Computed values

With hybrid DFT (HSE06), we obtain for Nb3W(PO4)6 [No. 146] a computed energy gap of 0.24 eV.

Calculations on the (20-21) face of Mg13In3 [No. 187] with DFT (r2SCAN) yield a surface energy γ of 0.67 J/m^2.